Crystal  System  Theory  Remark  Highest occupied level relative to that of the polar Pca2_1 phase, aligned at the anions [eV]  Conduction-band offset relative to the polar Pca21 phase (anion-aligned) [eV]
(Ba,W)-codoped Hf0.5Zr0.5O2 in the non-polar Pbcn phase, with Ba on 6.25% and W on 6.25% of cation sites  cell and ions relaxed to zero stress, single Hf14Zr14Ba2W2O64 SQS cell  HSE06 on r2SCAN+rVV10 geometries  not checked against measurements  -0.21  0.18
tetragonal (P42/nmc) Hf0.5Zr0.5O2 with Al on 6.25% of the cation sites and W on 3.12% of the cation sites  stress-free, one quasi-random Zr15Hf14Al2WO64 cell  HSE06 on r2SCAN+rVV10 geometries  not checked against measurements; the tetragonal cell is distorted, and is tetragonal only on average  -0.13  0.30